Computed values

| compound | space group | functional | volume [Å³ per atom] |
|---|---|---|---|
| CaLaCo4P4 (calcium lanthanum cobalt phosphide) | P4/mmm, #123 | PBEsol | 14.4 |
| Ag4AuCuTe8V2 | I-4m2, #119 | LDA | 27.8 |